formula, space group, method, daylight transmittance of a 10 nm film [%], hyperbolic bandwidth [eV], absorptive part ε2 of the interband dielectric function averaged from 800 to 2500 nm
LaZnAsN, R3m, DFT-r2SCAN, 78, 0.12, 13